First-principles data

Crystal	Symmetry	Theory	Remark	Result
LaMo3(BO3)4	R32	r²SCAN+U and HSE06	signs depend on the cell's orientation	piezoelectric stress coefficient (e11) 0.48 C/m²; piezoelectric stress coefficient (e14) -0.39 C/m²
La<sub>15</sub>GdO<sub>24</sub>	#5	r²SCAN and HSE06	signs depend on the cell's orientation	piezoelectric stress coefficient (e14) -0.01 C/m²; piezoelectric stress coefficient (e16) -0.02 C/m²; piezoelectric stress coefficient (e21) -0.05 C/m²; piezoelectric stress coefficient (e22) -0.06 C/m²; piezoelectric stress coefficient (e23) -0.06 C/m²; piezoelectric stress coefficient (e25) 0.00 C/m²
BaCu2SiSeS3	P1	r2SCAN	signs depend on the cell's orientation	piezoelectric stress coefficient (e21) 0.22 C/m²; piezoelectric stress coefficient (e22) 0.15 C/m²; piezoelectric stress coefficient (e23) 0.09 C/m²; piezoelectric stress coefficient (e24) -0.26 C/m²; piezoelectric stress coefficient (e25) 0.22 C/m²; piezoelectric stress coefficient (e26) 0.03 C/m²
Mg3Se2S	Cc	r²SCAN+rVV10 and r²SCAN	signs depend on the cell's orientation	piezoelectric stress coefficient (e31) 0.16 C/m²; piezoelectric stress coefficient (e32) 0.16 C/m²; piezoelectric stress coefficient (e33) -0.32 C/m²; piezoelectric stress coefficient (e35) 0.00 C/m²
BaBS<sub>3</sub>	#1	r²SCAN+rVV10 and r²SCAN	signs depend on the cell's orientation	piezoelectric stress coefficient (e11) -0.05 C/m²; piezoelectric stress coefficient (e12) 0.06 C/m²; piezoelectric stress coefficient (e13) -0.03 C/m²; piezoelectric stress coefficient (e14) -0.14 C/m²; piezoelectric stress coefficient (e15) 0.01 C/m²; piezoelectric stress coefficient (e16) 0.09 C/m²
ZnInON	#29	r2SCAN	signs depend on the cell's orientation	piezoelectric stress coefficient (e15) 0.40 C/m²; piezoelectric stress coefficient (e24) 0.40 C/m²; piezoelectric stress coefficient (e31) 0.65 C/m²; piezoelectric stress coefficient (e32) 0.69 C/m²; piezoelectric stress coefficient (e33) -1.37 C/m²
HgZn<sub>2</sub>Se<sub>3</sub>	#9	r²SCAN+rVV10 and r²SCAN	signs depend on the cell's orientation	piezoelectric stress coefficient (e31) -0.09 C/m²; piezoelectric stress coefficient (e32) -0.06 C/m²; piezoelectric stress coefficient (e33) 0.25 C/m²; piezoelectric stress coefficient (e35) 0.01 C/m²
AlAs<sub>3</sub>O<sub>9</sub>	#9	r2SCAN	signs depend on the cell's orientation	piezoelectric stress coefficient (e11) 0.00 C/m²; piezoelectric stress coefficient (e12) 0.11 C/m²; piezoelectric stress coefficient (e13) 0.01 C/m²; piezoelectric stress coefficient (e15) -0.01 C/m²; piezoelectric stress coefficient (e24) -0.11 C/m²; piezoelectric stress coefficient (e26) 0.06 C/m²
VRhSn	#216	r2SCAN	signs depend on the cell's orientation	piezoelectric stress coefficient (e14) -1.66 C/m²
lanthanum pyrosilicate (La<sub>2</sub>Si<sub>2</sub>O<sub>7</sub>)	#1	r2SCAN	signs depend on the cell's orientation	piezoelectric stress coefficient (e31) -0.07 C/m²; piezoelectric stress coefficient (e32) 0.16 C/m²; piezoelectric stress coefficient (e33) 0.42 C/m²; piezoelectric stress coefficient (e34) 0.24 C/m²; piezoelectric stress coefficient (e35) -0.08 C/m²; piezoelectric stress coefficient (e36) 0.05 C/m²
Mg<sub>3</sub>ZnO<sub>4</sub>	#8	r2SCAN	signs depend on the cell's orientation	piezoelectric stress coefficient (e11) -0.83 C/m²; piezoelectric stress coefficient (e12) 0.58 C/m²; piezoelectric stress coefficient (e13) -0.07 C/m²; piezoelectric stress coefficient (e15) -0.98 C/m²; piezoelectric stress coefficient (e24) 0.21 C/m²; piezoelectric stress coefficient (e26) 0.36 C/m²
strontium lanthanum gallate (SrLaGaO<sub>4</sub>)	#107	r2SCAN	signs depend on the cell's orientation	piezoelectric stress coefficient (e15) 0.49 C/m²; piezoelectric stress coefficient (e31) 0.38 C/m²; piezoelectric stress coefficient (e33) -1.59 C/m²